First-principles data

When monoclinic SnHfS$_4$ (C2/c, No. 15) is calculated with PET-OMAD-S+D3(BJ) (machine-learned potential) (remark: without LO-TO splitting), the maximum zone-center phonon frequency (no LO-TO splitting) is 339 cm^-1.

We ran MACE-MPA-0 (machine-learned potential) on orthorhombic CrW$_2$ (Cmcm, No. 63) (remark: without LO-TO splitting) and found that its maximum zone-center phonon frequency (no LO-TO splitting) is 288 cm^-1.

When Rb4BeP2 (R-3m) is calculated with PBEsol (remark: without LO-TO splitting), the maximum zone-center phonon frequency (no LO-TO splitting) is 849 cm^-1.

We ran PET-OMat-S (machine-learned potential) on rhombohedral CuAg$_4$S$_2$ (R$\bar{3}$m, No. 166) (remark: without LO-TO splitting) and found that its maximum zone-center phonon frequency (no LO-TO splitting) is 287 cm^-1.